First-principles data

## In6MoO12 [R3]
Boltzmann equation in r2SCAN results
wave-like tunneling fraction of the lattice thermal conductivity at 300 K calculated with r2SCAN: 18 %
anisotropy factor κ_lat(max)/κ_lat(min) at T = 300 K from the BTE with the r2SCAN meta-GGA: 1.06
lattice contribution to the thermal conductivity along the least conducting axis at 300 K, calculated by solving the BTE with the r²SCAN functional: 3.23 W/mK
mean relative phonon linewidth at 300 K (r2SCAN): 3.9 %
mean κ_lat at T = 300 K obtained by solving the phonon Boltzmann equation with r2SCAN force constants: 3.30 W/mK

## Mg2CdO3 [P-3m1]
Boltzmann equation in r2SCAN results
wave-like tunneling fraction of the lattice thermal conductivity at 300 K calculated with r2SCAN: 4.00 %
anisotropy factor κ_lat(max)/κ_lat(min) at T = 300 K from the BTE with the r2SCAN meta-GGA: 1.46
lattice contribution to the thermal conductivity along the least conducting axis at 300 K, calculated by solving the BTE with the r²SCAN functional: 8.01 W/mK
mean relative phonon linewidth at 300 K (r2SCAN): 1.9 %
mean κ_lat at T = 300 K obtained by solving the phonon Boltzmann equation with r2SCAN force constants: 10.45 W/mK

## Tl2Ag2HgZn3As4Se12 [P1]
Boltzmann equation in r2SCAN results
wave-like tunneling fraction of the lattice thermal conductivity at 300 K calculated with r2SCAN: 51 %
anisotropy factor κ_lat(max)/κ_lat(min) at T = 300 K from the BTE with the r2SCAN meta-GGA: 1.58
lattice contribution to the thermal conductivity along the least conducting axis at 300 K, calculated by solving the BTE with the r²SCAN functional: 0.23 W/mK
mean relative phonon linewidth at 300 K (r2SCAN): 6.1 %
mean κ_lat at T = 300 K obtained by solving the phonon Boltzmann equation with r2SCAN force constants: 0.29 W/mK

## Sr4Ag2HgCd3V6O24 [C2/c]
Boltzmann equation in r2SCAN results
wave-like tunneling fraction of the lattice thermal conductivity at 300 K calculated with r2SCAN: 63 %
anisotropy factor κ_lat(max)/κ_lat(min) at T = 300 K from the BTE with the r2SCAN meta-GGA: 1.21
lattice contribution to the thermal conductivity along the least conducting axis at 300 K, calculated by solving the BTE with the r²SCAN functional: 0.91 W/mK
mean relative phonon linewidth at 300 K (r2SCAN): 5.3 %
mean κ_lat at T = 300 K obtained by solving the phonon Boltzmann equation with r2SCAN force constants: 1.02 W/mK

## Cu2CdGeTe2S2 [C2]
Boltzmann equation in r2SCAN results
wave-like tunneling fraction of the lattice thermal conductivity at 300 K calculated with r2SCAN: 2.00 %
anisotropy factor κ_lat(max)/κ_lat(min) at T = 300 K from the BTE with the r2SCAN meta-GGA: 1.14
lattice contribution to the thermal conductivity along the least conducting axis at 300 K, calculated by solving the BTE with the r²SCAN functional: 3.38 W/mK
mean relative phonon linewidth at 300 K (r2SCAN): 2.4 %
mean κ_lat at T = 300 K obtained by solving the phonon Boltzmann equation with r2SCAN force constants: 3.67 W/mK

## LaBi3Ge3Se3S9 [Cc]
Boltzmann equation in r2SCAN results
wave-like tunneling fraction of the lattice thermal conductivity at 300 K calculated with r2SCAN: 47 %
anisotropy factor κ_lat(max)/κ_lat(min) at T = 300 K from the BTE with the r2SCAN meta-GGA: 1.29
lattice contribution to the thermal conductivity along the least conducting axis at 300 K, calculated by solving the BTE with the r²SCAN functional: 0.32 W/mK
mean relative phonon linewidth at 300 K (r2SCAN): 4.4 %
mean κ_lat at T = 300 K obtained by solving the phonon Boltzmann equation with r2SCAN force constants: 0.37 W/mK

## Ag2SiO3 [P21/c]
Boltzmann equation in r2SCAN results
wave-like tunneling fraction of the lattice thermal conductivity at 300 K calculated with r2SCAN: 31 %
anisotropy factor κ_lat(max)/κ_lat(min) at T = 300 K from the BTE with the r2SCAN meta-GGA: 2.84
lattice contribution to the thermal conductivity along the least conducting axis at 300 K, calculated by solving the BTE with the r²SCAN functional: 0.68 W/mK
mean relative phonon linewidth at 300 K (r2SCAN): 4.8 %
mean κ_lat at T = 300 K obtained by solving the phonon Boltzmann equation with r2SCAN force constants: 1.36 W/mK

## 4H-SiC [P63mc]
Boltzmann equation in r2SCAN results
wave-like tunneling fraction of the lattice thermal conductivity at 300 K calculated with r2SCAN: 0.00 %
anisotropy factor κ_lat(max)/κ_lat(min) at T = 300 K from the BTE with the r2SCAN meta-GGA: 1.26
lattice contribution to the thermal conductivity along the least conducting axis at 300 K, calculated by solving the BTE with the r²SCAN functional: 341.58 W/mK
mean relative phonon linewidth at 300 K (r2SCAN): 0.1 %
mean κ_lat at T = 300 K obtained by solving the phonon Boltzmann equation with r2SCAN force constants: 400.20 W/mK
observed: thermal conductivity = 4.9 W/(cm K), or 490 W/(m K) (4H, very high purity, lightly n-type)